Simulation summary

Formula; Symmetry; Theory; Nearest-neighbour Cu–Ga distance [Å]; Nearest-neighbour La–Cu distance [Å]
LaCu2Ga2; P4/nmm; r2SCAN; 2.46; 3.26